1. AlIn$_2$Ga$_9$N$_{12}$ (P31m): DFT-PBEsol electron effective mass 0.15 electron masses